DFT results

HfVSe₂Te₂, 2D sheet by DFT-PBE → net magnetic moment μ 0.24 μB per atom
CdMnTe2 (space group R3m) by DFT-HSE06 (remark: not the ground state) → net magnetic moment μ 1.25 μB per atom
Co₂Pd₂Mn intermetallic (space group R3m), under biaxial strain of -2.4% in the (0001) plane by DFT-PBEsol (remark: doubtful) → net magnetic moment μ 1.35 μB per atom
NdB6 (space group Pm-3m) by DFT-PBEsol → net magnetic moment μ 0.50 μB per atom
niobium molybdenum oxide NbMoO₄ (space group I4̄m2) by DFT-PBE → net magnetic moment μ 0.45 μB per atom
FeCo (space group R-3m) by DFT-PBEsol (remark: doubtful) → net magnetic moment μ 1.88 μB per atom; vs experiment: FeCo (CuZn type, Pm-3m): saturation moment per atom = 2.35 μB (0 K, ordered state)
CoAgCu₆ intermetallic (space group P4/mmm), under biaxial strain of -3% in the (001) plane by DFT-PBEsol → net magnetic moment μ 0.15 μB per atom
Fe5Co2PdNi2 (space group P4/mmm), at 6 GPa by LDA (VWN) → net magnetic moment μ 1.86 μB per atom